InAu3Sn in Pmmn by MS-B86bl => electronic DOS in a window of about ±0.4 eV centered on the Fermi energy 0.373 states/eV per atom
TaNb₆MoC₄ in P3m1, neutral missing Nb atom (site 5 of 6), 48-atom supercell by HSE06 => electronic DOS in a window of about ±0.4 eV centered on the Fermi energy 0.329 states/eV per atom
WCoGe in P31m, As substituting for Ge (9-fold site), 1 in 9 by HSE06 (remark: doubtful: the cells may be in different spin or electronic states, so their differences needn't come from the stated change) => electronic DOS in a window of about ±0.4 eV centered on the Fermi energy 0.414 states/eV per atom, spin polarization near the Fermi level -21.76 %, total spin magnetic moment of the cell 12.53 μB
rock salt NbC in Fm3̄m by LDA => electronic DOS in a window of about ±0.4 eV centered on the Fermi energy 0.386 states/eV per atom
FeCo5Ge3 in P63/mcm, neutral Ge-on-Co antisite (14-fold site), 36-atom cell by PBEsol => electronic DOS in a window of about ±0.4 eV centered on the Fermi energy 1.034 states/eV per atom, spin polarization near the Fermi level -23.53 %, maximum atom-resolved spin moment 2.501 μB
HfZr7N8 in C2/m, Se substituting for N (site 4 of 4), 1 in 24 by PBEsol => electronic DOS in a window of about ±0.4 eV centered on the Fermi energy 0.335 states/eV per atom
La₄RhIn in C2/c by r2SCAN+SOC => electronic DOS in a window of about ±0.4 eV centered on the Fermi energy 0.950 states/eV per atom
TiNiSi in P-62m, neutral Ni vacancy, 27-atom cell by HSE06 => electronic DOS in a window of about ±0.4 eV centered on the Fermi energy 0.403 states/eV per atom